DFT results

* ordered Mg₀.₂₅Cd₀.₇₅S₀.₇₅Se₀.₂₅ (P3m1), under an applied pressure of 3 GPa: r2SCAN minimum optical phonon frequency ω_min at the Γ point (imaginary modes negative) 29.14 cm-1